Within phonons alone in r2SCAN, at 300 K, tetragonal Al₃AgY (space group I4̄m2) is found to have an electronic mean free path ℓ at room temperature calculated with r²SCAN of 18.6 nm.
Within phonons alone in r2SCAN, at 300 K, hexagonal ReO₃ (space group P6₃22) is found to have an electronic mean free path ℓ at room temperature calculated with r²SCAN of 13.8 nm.